* NdMo6S8 (R-3): GGA-PBEsol crystallographic density Dx 6.092 g cm⁻³, average nearest-neighbor distance 2.423 Å, length of lattice vector a 8.990 Å, c 11.41 Å, mean first-shell distance at the S site 2.457 Å; vs measured: a = 9.1, c = 11.42 Å (rhombohedral, hexagonal axes)
* tetragonal AgNdO2 (#141): r²SCAN V/N 15.7 Å^3/atom
* tetragonal TaRhCo2 (#123): BLYP DOS within ~0.2 eV of EF 0.830 states/eV per atom, average band velocity magnitude at EF 3.225 10⁵ m/s
* rhombohedral Mg2AsI (#160): PBE+D3(BJ) lowest zone-center optical phonon frequency (negative if imaginary) 40.35 cm-1
* trigonal CdMgSSe (#156), -0.75% biaxial strain parallel to (0001): GGA-PBE length of lattice vector a 4.195 Å, c 6.877 Å, crystallographic density Dx 3.925 g cm⁻³, average nearest-neighbor distance 2.518 Å, shortest Mg–X distance (X in the first shell) 2.462 Å, maximum first-shell Mg–neighbour separation r_max 2.574 Å
* tetragonal La2TiRuO6 (#123), at 2 GPa: SCAN DOS within ~0.2 eV of EF 0.254 states/eV per atom
* hexagonal titanium orthosilicate (TiSiO4) (#187), -0.5% [11-20] uniaxial strain: GGA-PBE energy relative to the unstrained structure 0.147 meV/atom, axial stress under uniaxial loading (tensile positive) -0.383 GPa
* hexagonal TmGdFe8B2 (#191): PBE+U E_form -0.23 eV/atom
* monoclinic InGa2Al3P6 (#8), +0.8% [001] uniaxial strain: GGA-PBEsol V/N 21.1 Å^3/atom
* tetragonal BaAl4 (#139), -3% biaxial strain parallel to (100): GGA-PBE V/N 22.9 Å^3/atom
* half-Heusler ScNiSb: GGA-PBE V/N 19.1 Å^3/atom
* AgCu2In (F-43m), at 6 GPa: r2SCAN+SOC V/N 14.7 Å^3/atom